Formula	Space group	Functional	Result
ZrIn2	I41/amd	MACE-MPA-0 (machine-learned potential)	atomic volume 22.5 Å³/atom
GaAl3As3Sb	P3m1	HSE06	computed band gap 0.89 eV